a slab model of the orthorhombic Pca21 ZrO2 (001) surface (free-standing, 6 cation layers) (polar axis ∥ c, 1×2 cell (53 Å²), OH⁻ adsorption on the (+) face and H⁺ adsorption on the (−) face, 1 each per cell) was studied in LDA on r2SCAN+rVV10 geometries (remark: not checked against measurements; includes the effect of the field from its faces' net charge; rough, as the bare film leaves this phase), where its total-energy change per pair of compensating surface charges, relative to the bare film, with H2O consumed (negative if favored) equals -0.902 eV.

Within one-shot HSE06 on r2SCAN+rVV10 orbitals and geometries, a free-standing (011) film of 8 cation layers cut from polar orthorhombic (Pca21) Hf0.5Zr0.5O2 (polar axis c, Hf and Zr in alternate planes, with 3 × (O added as a peroxide) on each face per 37 Å² cell) (remark: not checked against measurements; includes the effect of the field from its faces' net charge; the bare film is only metastable) is found to have an E_ads per O bound as peroxide (vs. bare film + O2, negative if favorable) of 0.594 eV.

Within one-shot HSE06 on r2SCAN+rVV10 orbitals and geometries, a free-standing HfO2 slab (parent phase: tetragonal P42/nmc, orientation: (001), cation layers: 6) (top and bottom surfaces each with 1 × (3 O removed, 2 N put in their place) per 25 Å² in-plane cell, indices in the 3.6 × 3.6 × 5.2 Å basis) (remark: not checked against measurements; the film left that phase as it relaxed, and what it became depends on the search; the bare film is only metastable) is found to have a ΔE per 3 O → 2 N substitution (vs. bare film, NH3 in, H2O out, negative if favorable) of 4.669 eV.